Calculated properties

BEEF-vdW on rev-vdW-DF2 geometries gives an ordered monolayer of the phosphonic acid C2H7O3P (R-PO(OH)2 → RPO3H* + ½ H2, R = ethyl) on clean copper (100) surface (remark: this kind of calculation missed its lab check; at one density or more, a proton has passed between the heads, so the equation gives their average form) a surface density that minimises the energy per adsorbed molecule (3.94, 4.51 and 5.26 compared) of 3.94 molecules/nm².
BEEF-vdW on rev-vdW-DF2 geometries predicts that an ordered monolayer of the sulfonic acid C4H10O3S (R-SO3H → RSO3* + ½ H2, R = butyl) on bare Mo(110) (remark: this kind of calculation missed its lab check) has a surface density that minimises the energy per adsorbed molecule (3.58, 4.09 and 4.77 compared) of 4.09 molecules/nm².
BEEF-vdW on rev-vdW-DF2 geometries gives an ordered monolayer of the alkyne C10H18 (R-C≡CH → RCC* + ½ H2, R = octyl) on clean gold (111) surface (remark: this kind of calculation missed its lab check; without the herringbone reconstruction) a surface density that minimises the energy per adsorbed molecule (3.92, 4.58 and 5.49 compared) of 4.58 molecules/nm².
optB88-vdW on rev-vdW-DF2 geometries gives an ordered monolayer of the phosphonic acid C4H11O3P (R-PO(OH)2 → RPO3H* + ½ H2, R = butyl) on clean cobalt (0001) surface (remark: this kind of calculation missed its lab check) a surface density that minimises the energy per adsorbed molecule (3.17, 3.81 and 4.76 compared) of 4.76 molecules/nm².
rev-vdW-DF2 gives an ordered monolayer of the amine C4H11N (R-NH2 → RNH2*, R = butyl) on clean ruthenium (0001) surface (remark: this kind of calculation missed its lab check) a surface density that minimises the energy per adsorbed molecule (3.97, 4.54 and 5.29 compared) of 3.97 molecules/nm².
optB88-vdW on rev-vdW-DF2 geometries gives an ordered monolayer of the thiol C11H24OS (R-SH → RS* + H*, R = 11-hydroxyundecyl, H* on a surface anion) on bare monoclinic HfO$_{2}$(001) substrate (remark: this kind of calculation missed its lab check; at one density or more, includes a rearrangement of the surface) a packing density with the lower energy per molecule (2.53 vs. 3.79) of 3.79 molecules/nm².
r2SCAN+rVV10 on rev-vdW-DF2 geometries predicts that an ordered monolayer of the phosphonic acid C11H25O3P (R-PO(OH)2 → RPO3H* + H*, R = undecyl, H* on a surface anion) on pristine Cu$_{2}$O(111) (remark: this kind of calculation missed its lab check; a non-stoichiometric surface may be more stable; at one density or more, not every molecule is bonded to the surface; at one density or more, protons moved, so the layer isn't quite the equation's product; at one density or more, includes a rearrangement of the surface) has a packing density with the lower energy per molecule (3.23 vs. 4.84) of 3.23 molecules/nm².
BEEF-vdW on rev-vdW-DF2 geometries predicts that an ordered monolayer of the sulfonic acid C10H5F17O3S (R-SO3H → RSO3* + H*, R = 1H,1H,2H,2H-perfluorodecyl, H* on a surface anion) on bare monoclinic WO$_{3}$(001) substrate (remark: this kind of calculation missed its lab check; at one density or more, protons moved, so the layer isn't quite the equation's product) has a packing density with the lower energy per molecule (1.84 vs. 3.69) of 3.69 molecules/nm².
optB88-vdW on rev-vdW-DF2 geometries gives an ordered monolayer of the thiol C8H18S (R-SH → RS* + H*, R = octyl, H* on a surface anion) on clean anatase TiO$_{2}$(101) surface (remark: this kind of calculation missed its lab check; at one density or more, protons moved, so the layer isn't quite the equation's product) a surface density that minimises the energy per adsorbed molecule (2.58, 3.45 and 5.17 compared) of 2.58 molecules/nm².
rev-vdW-DF2 predicts that an ordered monolayer of the phosphonic acid C18H39O3P (R-PO(OH)2 → RPO3H* + H*, R = octadecyl, H* on a surface anion) on bare (0001)-oriented α-Al$_{2}$O$_{3}$ substrate (remark: this kind of calculation missed its lab check; at one density or more, protons moved, so the layer isn't quite the equation's product; at one density or more, includes a rearrangement of the surface) has a surface density that minimises the energy per adsorbed molecule (2.56, 3.41 and 5.11 compared) of 2.56 molecules/nm².
r2SCAN+rVV10 on rev-vdW-DF2 geometries predicts that an ordered monolayer of the aminosilane C6H17NSi (O-H* + R-SiMe2(NMe2) → O-SiMe2R* + HNMe2, R = ethyl) on α-quartz SiO$_{2}$(0001) with a surface concentration of geminal silanols of 9.7 × 10¹⁴ cm⁻² (remark: this kind of calculation missed its lab check) has a surface density that minimises the energy per adsorbed molecule (1.95, 2.44 and 3.25 compared) of 1.95 molecules/nm².
optB88-vdW on rev-vdW-DF2 geometries predicts that an ordered monolayer of the amine C8H19N (R-NH2 → RNH2*, R = octyl) on clean tungsten (110) surface (remark: this kind of calculation missed its lab check) has a surface density that minimises the energy per adsorbed molecule (3.54, 4.04 and 4.72 compared) of 3.54 molecules/nm².